Simulation summary

| Compound | Space group | Case | Theory | Result |
|---|---|---|---|---|
| tetragonal Tl2MgSiTe4 | No. 121 | - | r2SCAN | elastic shear modulus 12 GPa; modulus of elasticity 30 GPa |
| Ag16MgZn7Si8Se32 | I-4 | (100) surface | r2SCAN | γ_surf 0.74 J m-2 |